First-principles data

Fe3Ir8Ge (P-62m); r2SCAN; max. atomic moment 3.04 Bohr magnetons; magnetisation μ<sub>0M</sub> 0.00 T; absolute spin polarisation at the Fermi level 0.00 %; E(lowest non-FM order) − E(FM) -7 meV per magnetic atom
tetragonal FeGa (P4/mmm), double counting: fixed, kelvin: 600; r2SCAN+DMFT at 600 K with a fixed double counting, paramagnetic; energy gap from paramagnetic DMFT 0.0 eV; largest long-lived local moment of the paramagnet along a single axis from dynamical mean-field theory 1.38 Bohr magnetons; largest instantaneous local magnetic moment along one axis from DMFT 2.13 Bohr magnetons
monoclinic Mo<sub>2</sub>O<sub>7</sub>W (Pc); r2SCAN+rVV10; mass density 7.05 g cm⁻³; decomposition energy (negative if stable) 23 meV atom⁻¹; energy of cohesion 6.24 eV atom⁻¹; density of states at the Fermi level 0.15 per eV per atom
trigonal CuIr<sub>2</sub>Ta<sub>9</sub> (P-3c1), (0001) face; r2SCAN; E<sub>vac</sub> − E<sub>F</sub> 3.9 eV
CuNiCoSnS4 (P1); r2SCAN+rVV10; calculated E<sub>g</sub> 0.4 eV
monoclinic AlNi<sub>4</sub>Si<sub>3</sub> (Pm), (11-1) face, NSP calculation; r2SCAN; surface energy per unit area 1.9 J/m^2
tetragonal MnN<sub>2</sub>Sc (I4<sub>1</sub>/amd); r2SCAN; atomic volume 11 Å^3/atom
triclinic AlLaO<sub>5</sub>Zr (P-1); r2SCAN; atomic volume 12 Å^3/atom
tetragonal KSbSr (P4/nmm); G0W0 with spin-orbit coupling; calculated E<sub>g</sub> 2.2 eV
monoclinic IrMn<sub>2</sub>O<sub>6</sub> (P2<sub>1</sub>/c); r2SCAN+U; net magnetization 0.0 μ_B/atom
monoclinic Al<sub>5</sub>CaP<sub>3</sub> (P2<sub>1</sub>/m); r2SCAN; atomic volume 20 Å^3/atom
monoclinic AsHfLaO<sub>6</sub> (P2<sub>1</sub>/m); the learned potential PET-MAD, at its own relaxed structure and not DFT's; equilibrium volume predicted by a machine-learned interatomic potential 12.56 Å^3/atom; formation energy from a machine learning potential at its own optimized geometries -2.887 eV atom⁻¹; MLIP energy above competing phases (MLIP-relaxed structures) 120 meV atom⁻¹